## GaAl2PSb2 (space group Imm2)
DFT (PBEsol) results
mean electron effective mass: 0.18 electron masses

## CdI2-type CaI$_2$ (space group No. 164), 2D sheet, 2 ML
r²SCAN+D3(BJ) results
mean electron effective mass: 0.59 electron masses

## AlSiS$_3$ (space group No. 162)
r²SCAN+D4 results
mean electron effective mass: 0.44 electron masses

## Zn$_4$Sn$_3$SiP$_8$ (space group No. 5)
HSE06 hybrid DFT results
mean electron effective mass: 0.38 electron masses

## HfGeO$_4$ (space group No. 141)
HSE12s results
mean electron effective mass: 0.46 electron masses

## Pb$_3$Sn$_2$SeTe$_4$ (space group No. 44)
r2SCAN meta-GGA results
mean electron effective mass: 0.15 electron masses

## HgZn$_2$Se$_2$Te (space group No. 156)
HSE06 hybrid DFT results
mean electron effective mass: 0.08 electron masses

## CaHfBr$_6$ (space group No. 51)
r²SCAN+D3(BJ) results
mean electron effective mass: 0.90 electron masses